At the r²SCAN level, La3YZr4O14 [R-3m] shows a K0 of 171 GPa.
According to r²SCAN, trigonal Y₂Sc₃S₄ [P3̄m1] has a K0 of 91 GPa.
At the r²SCAN level, monoclinic LaAu₂Al₃ [C2/m] shows a K0 of 103 GPa.
According to r2SCAN+U, monoclinic FeGa₂(PO₄)₃ [C2] has a K0 of 36 GPa.
According to r2SCAN+rVV10, orthorhombic ordered Sr₀.₇₅Ca₀.₂₅Te [Cmmm] has a K0 of 38 GPa.
According to r²SCAN, Sc6AuAs2Se3 [C2/m] has a K0 of 86 GPa.
At the r²SCAN level, tetragonal SrMg₄Ge₂ [P4₂/mnm] shows a K0 of 49 GPa.
According to r2SCAN+rVV10, tetragonal KMgSb [P4/nmm] has a K0 of 27 GPa.
At the r²SCAN level, Y2Ru2Sn [C2/c] shows a K0 of 107 GPa.
According to r2SCAN+rVV10, monoclinic caesium hexachloroantimonate [C2/c] has a K0 of 14 GPa.
At the r²SCAN level, orthorhombic CuScZrSe₄ [Imma] shows a K0 of 72 GPa.
According to r²SCAN, tetragonal FeSnOS [P4/nmm] has a K0 of 61 GPa.
According to r²SCAN, tetragonal MnNi₂Rh₅ [I4/mmm] has a K0 of 224 GPa.
At the r²SCAN level, La3Ni7Cu2 [R-3m] shows a K0 of 120 GPa.
According to r²SCAN, orthorhombic Sc₃AlC₄ [Immm] has a K0 of 172 GPa.
At the r²SCAN level, TaNbRuPt [Pmmm] shows a K0 of 258 GPa.
According to r²SCAN, monoclinic Li₃Sc(BO₃)₂ [P2₁/c] has a K0 of 99 GPa.
At the r²SCAN level, Mg4Au2Zn [R-3m] shows a K0 of 69 GPa.
At the r2SCAN+rVV10 level, tetragonal AgGaSnTe₄ [I4̄] shows a K0 of 30 GPa.
According to r²SCAN, cubic HfRh [Pm3̄m] has a K0 of 190 GPa.
At the r²SCAN level, orthorhombic Mn₄GeAs₃ [Pmm2] shows a K0 of 65 GPa.
At the r²SCAN level, tetragonal HfZr₄Zn [P4/mmm] shows a K0 of 93 GPa.
At the r2SCAN+rVV10 level, pentaerythritol (C₅H₁₂O₄) shows a K0 of 24 GPa.
At the r²SCAN level, Y2MgCo2 [Immm] shows a K0 of 64 GPa.